First-principles data

PBE0-D3(BJ)//ωB97X-D3(BJ) gives the NH2⁺ + Sc + 2e⁻ fragmentation channel of gas-phase Sc(NH2) under electron ionization (remark: not checked against measurements) a 0 K thermochemical limit for the reaction of 14.73 eV.

PBE0-D3(BJ)//ωB97X-D3(BJ) gives dissociative electron attachment to gas-phase Si(OH)4 producing Si(OH)3⁻ and OH (remark: not checked against measurements) a 0 K thermochemical limit for the reaction of 4.42 eV.

CCSD(T)//ωB97X-D3(BJ) predicts that the gas-phase dissociative ionization e⁻ + S(O)H2 → H2S⁺ + O + 2 e⁻ (remark: not checked against measurements) has a 0 K thermochemical limit for the reaction of 13.07 eV.

B2GP-PLYP-D3(BJ)//ωB97X-D3(BJ) predicts that the gas-phase dissociative electron attachment e⁻ + SO(OH)2 → SO(OH)⁻ + OH (parent molecule: sulfurous acid) (remark: not checked against measurements) has a 0 K thermochemical limit for the reaction of 2.05 eV.

B2GP-PLYP-D3(BJ)//ωB97X-D3(BJ) gives the gas-phase dissociative electron attachment e⁻ + In(allyl) → In⁻ + allyl (remark: not checked against measurements; a structure keeps a stray imaginary mode; an atom's spin-orbit lowering may be too small) a 0 K thermochemical limit for the reaction of 1.75 eV.

B2GP-PLYP-D3(BJ)//ωB97X-D3(BJ) gives the polar dissociation of an isolated SrI2 molecule to SrI⁺ and I⁻ by electron impact (remark: not checked against measurements) a 0 K thermochemical limit for the reaction of 6.27 eV.

ωB97M-V//ωB97X-D3(BJ) gives dissociative electron ionisation of an isolated HfI4 molecule giving neutral HfI3, I⁺ and 2 outgoing electrons (remark: not checked against measurements; includes a large, rough spin-orbit shift) a 0 K thermochemical limit for the reaction of 13.90 eV.

ωB97M-V//ωB97X-D3(BJ) gives the gas-phase ion-pair formation e⁻ + GeMe2(iPr) → GeMe(iPr)⁺ + CH3⁻ + e⁻ (remark: not checked against measurements) a 0 K thermochemical limit for the reaction of 9.54 eV.

CCSD(T)//ωB97X-D3(BJ) gives F⁻ production by DEA to gas-phase BFI with BI as the neutral fragment (remark: not checked against measurements) a 0 K thermochemical limit for the reaction of 2.16 eV.

PBE0-D3(BJ)//ωB97X-D3(BJ) predicts that the gas-phase dissociative ionization e⁻ + GaMe3(SMe2) → GaMe3 + Me2S⁺ + 2 e⁻ (remark: not checked against measurements) has a 0 K thermochemical limit for the reaction of 9.02 eV.

ωB97M-V//ωB97X-D3(BJ) gives the gas-phase dissociative electron attachment e⁻ + AlH(tBu) → Al(tBu) + H⁻ (remark: not checked against measurements) a 0 K thermochemical limit for the reaction of 1.12 eV.

CCSD(T)//ωB97X-D3(BJ) predicts that the gas-phase dissociative ionization e⁻ + AsMe → As + CH3⁺ + 2 e⁻ (remark: not checked against measurements) has a 0 K thermochemical limit for the reaction of 12.06 eV.